* a free-standing (-111) film of 6 cation layers cut from monoclinic (P21/c) Hf0.5Zr0.5O2, Hf and Zr in alternate planes, 2×1 cell, bare, doped with 2 La for Hf and 1 O vacancy per 88 Å² cell, dopants in the second cation layer: r2SCAN+rVV10 (remark: not checked against measurements) site-averaged lanthanum effective coordination number 6.7, mean lanthanum bond length ⟨d⟩ 2.392 Å, mean Bader charge qB of lanthanum 2.13 e, shortest interatomic distance d(La–La) 3.64 Å, minimum distance between La and the oxygen vacancy 1.74 Å, change in bond vectors far from the dopant atoms (mean) 0.03 Å
* a free-standing (010) film of 6 cation layers cut from polar orthorhombic (Pca21) ZrO2, polar axis c, 2×1 cell, bare, doped with 2 La for Zr and 1 O vacancy per 54 Å² cell, dopants in the middle layers: r2SCAN+rVV10 (remark: not checked against measurements; the doped film is only metastable) site-averaged lanthanum effective coordination number 7.55, mean lanthanum bond length ⟨d⟩ 2.428 Å, mean Bader charge qB of lanthanum 2.15 e, shortest interatomic distance d(La–La) 4.84 Å, minimum distance between La and the oxygen vacancy 2.13 Å, change in bond vectors far from the dopant atoms (mean) 0.07 Å